Computed values

According to DFT (LDA), wurtzite-structure AlN with 25% of its cation sites occupied by Sc ((0001) film at -1% biaxial strain, one quasi-random Al36Sc12N48 cell, uniform polarization reversal through the layered hexagonal structure) (remark: the same calculation in r2SCAN+rVV10 missed its lab check; real films switch at far lower fields) has an Ec (intrinsic, max. path slope, forward) of 29.0 MV/cm and an intrinsic coercive field from the maximum slope of the switching path, backward of 28.6 MV/cm.

At the r2SCAN ΔSCF on r2SCAN+rVV10 geometries level, a Cl atom (in Cl4Si2; bonded to Si, and to Ni of the surface) of reacted Si2Cl6 (split into Cl4Si2 (on Ni and Si) and 2 × Cl (on Si)) on NiSi(010) (clean surface, Pnma indexing, b = shortest axis) (coverage 0.89 per nm²) (remark: its lab check passed, but had no case like this; the thin slab distorts; the surface is metastable, as it has a lower form; other products may be lower) shows a Cl 2p3/2 core-level binding energy (CLBE, Fermi-level reference, aligned to one measured peak) of 199.04 eV.